Crystal  Case  Method  Remark  Result
Y-substituted wurtzite GaN (8.33% cation-site substitution)  (0001) thin film, in-plane biaxial strain +2%, one Ga<sub>44</sub>Y<sub>4</sub>N<sub>48</sub> quasirandom supercell, homogeneous ferroelectric switching along the path through the planar h-BN-like configuration  PBEsol  not checked against measurements  ΔE<sub>sw</sub> (switching barrier) 393.3 meV per formula unit; end-point energy difference of the switching path (final minus initial) at fixed dopant arrangement 0.3 meV per formula unit
La-substituted wurtzite AlN (16.7% cation-site substitution)  no applied stress, one quasirandom Al<sub>40</sub>La<sub>8</sub>N<sub>48</sub> supercell, lowest-energy route found for polarity inversion of 48 f.u., path unconstrained  r²SCAN+rVV10  not checked against measurements  ΔE<sub>sw</sub> (switching barrier) 44.1 meV per formula unit
wurtzite AlN with Y on 16.7% of the cation sites  (0001) film at 0% biaxial strain, one quasi-random Al40Y8N48 cell, uniform polarization reversal through the layered hexagonal structure  r2SCAN  not checked against measurements  ΔE<sub>sw</sub> (switching barrier) 402.1 meV per formula unit; end-point energy difference of the switching path (final minus initial) at fixed dopant arrangement 5.1 meV per formula unit
polar orthorhombic HfO<sub>2</sub> (space group Pca2₁)  (001) film at +1% in-plane biaxial strain, single-domain switching, cross-plane oxygen motion through Pbcm  RPA@r²SCAN on r²SCAN+rVV10 geometries  not checked against measurements  ΔE<sub>sw</sub> (switching barrier) 177.9 meV per formula unit
ZrO<sub>2</sub> (Pca2₁) doped with Ce at 25% of the cation sublattice  stress-free, one Zr<sub>24</sub>Ce<sub>8</sub>O<sub>64</sub> SQS, homogeneous ferroelectric reversal along the tetragonal-mediated path  r2SCAN  not checked against measurements; the polar phase is strongly distorted  ΔE<sub>sw</sub> (switching barrier) 4.3 meV per formula unit; end-point energy difference of the switching path (final minus initial) at fixed dopant arrangement -3.7 meV per formula unit; spontaneous polarisation along c, taken as half the switched charge 35.1 μC/cm2
ZrO<sub>2</sub> in the polar orthorhombic Pca2₁ phase with La on 6.25% of the cation sublattice, layered by filling adjacent cation planes ⊥ b in turn, and charge-compensating vacancies on 1.56% of O sites  polarization flipped uniformly in a stress-free Zr<sub>30</sub>La<sub>2</sub>O<sub>63</sub> cell, Pbcm route with oxygen moving to the other side of the cation planes  r2SCAN  not checked against measurements  ΔE<sub>sw</sub> (switching barrier) 143.1 meV per formula unit; end-point energy difference of the switching path (final minus initial) at fixed dopant arrangement -0.1 meV per formula unit; spontaneous polarisation along c, taken as half the switched charge 67.4 μC/cm2
La-substituted wurtzite GaN (16.7% cation-site substitution)  (0001) thin film, in-plane biaxial strain -3%, one Ga<sub>40</sub>La<sub>8</sub>N<sub>48</sub> quasirandom supercell, homogeneous ferroelectric switching along the path through the planar h-BN-like configuration  HSE06 on r²SCAN+rVV10 geometries  not checked against measurements  ΔE<sub>sw</sub> (switching barrier) 447.1 meV per formula unit
Gd–Ti co-doped polar o-phase Hf<sub>0.5</sub>Zr<sub>0.5</sub>O<sub>2</sub> (Pca2_1) with Gd on 6.25% and Ti on 3.12% of cation sites, compensated by vacancies on 1.56% of O sites  no applied stress, one quasirandom Zr<sub>15</sub>Hf<sub>14</sub>Gd<sub>2</sub>TiO<sub>63</sub> supercell, lowest-energy route found for polarity inversion of 32 f.u., path unconstrained  r2SCAN  not checked against measurements  ΔE<sub>sw</sub> (switching barrier) 23.9 meV per formula unit
wurtzite AlN with 33.3% Sc on the cation sublattice, the Sc atoms filling neighboring basal planes in turn  lowest unconstrained ferroelectric switching pathway identified for 48 f.u., Al<sub>32</sub>Sc<sub>16</sub>N<sub>48</sub> supercell, zero external stress  r2SCAN  not checked against measurements  ΔE<sub>sw</sub> (switching barrier) 58.2 meV per formula unit
Mg-substituted wurtzite ZnO (66.7% cation-site substitution)  (0001) film, biaxial strain ε = -3%, one Mg<sub>32</sub>Zn<sub>16</sub>O<sub>48</sub> quasirandom cell, lowest-lying unconstrained +P to −P path found, 48 f.u.  LDA  not checked against measurements  ΔE<sub>sw</sub> (switching barrier) 70.3 meV per formula unit
charge-compensated wurtzite Al<sub>0.75</sub>Sc<sub>0.25</sub>N with 4.17% of the cation sites and 4.17% of the N sites vacant  unstressed, one Al<sub>34</sub>Sc<sub>12</sub>N<sub>46</sub> SQS, uniform polarity inversion across the flat-layer hexagonal state  LDA  not checked against measurements  ΔE<sub>sw</sub> (switching barrier) 45.9 meV per formula unit; end-point energy difference of the switching path (final minus initial) at fixed dopant arrangement 3.0 meV per formula unit
wurtzite AlN doped with 8.33% In on the cation sites, with the dopants aligned in continuous columns along the c axis  mechanically free, Al<sub>44</sub>In<sub>4</sub>N<sub>48</sub> cell, homogeneous polarity inversion along the layered hexagonal pathway  r2SCAN  not checked against measurements  ΔE<sub>sw</sub> (switching barrier) 299.1 meV per formula unit; end-point energy difference of the switching path (final minus initial) at fixed dopant arrangement 0.0 meV per formula unit; spontaneous polarisation along c, taken as half the switched charge 132.3 μC/cm2
polar orthorhombic (Pca21) Hf<sub>0.5</sub>Zr<sub>0.5</sub>O<sub>2</sub> with Y on 6.25% of the cation sites and F on 3.12% of the anion sites  stress-free, single Hf<sub>15</sub>Zr<sub>15</sub>Y<sub>2</sub>O<sub>62</sub>F<sub>2</sub> special quasirandom structure, collective polarization reversal through the Pbcm intermediate with oxygen crossing the cation planes  r²SCAN+rVV10  not checked against measurements  ΔE<sub>sw</sub> (switching barrier) 141.2 meV per formula unit; end-point energy difference of the switching path (final minus initial) at fixed dopant arrangement 0.9 meV per formula unit; spontaneous polarisation along c, taken as half the switched charge 65.2 μC/cm2
wurtzite GaN with Zn on 25% of the cation sites and Nb on 12.5% of the cation sites  stress-free, one quasi-random Ga30Zn12Nb6N48 cell, uniform polarization reversal through the layered hexagonal structure  PBEsol  not checked against measurements  ΔE<sub>sw</sub> (switching barrier) 259.3 meV per formula unit; end-point energy difference of the switching path (final minus initial) at fixed dopant arrangement -2.8 meV per formula unit; spontaneous polarisation along c, taken as half the switched charge 128.5 μC/cm2
polar orthorhombic (Pca21) ZrO<sub>2</sub> with Ga on 6.25% of the cation sites and F on 3.12% of the anion sites  no applied stress, one quasirandom Zr<sub>30</sub>Ga<sub>2</sub>O<sub>62</sub>F<sub>2</sub> supercell, lowest-energy route found for polarity inversion of 32 f.u., path unconstrained  r2SCAN  not checked against measurements; its saddle is one of uniform reversal  ΔE<sub>sw</sub> (switching barrier) 31.6 meV per formula unit
cation-deficient wurtzite Al<sub>0.75</sub>Sc<sub>0.25</sub>N with 4.17% of cation sites vacant to compensate O on 12.5% of anion sites  no applied stress, one quasirandom Al<sub>34</sub>Sc<sub>12</sub>N<sub>42</sub>O<sub>6</sub> supercell, lowest-energy route found for polarity inversion of 48 f.u., path unconstrained  PBEsol  not checked against measurements  ΔE<sub>sw</sub> (switching barrier) 65.7 meV per formula unit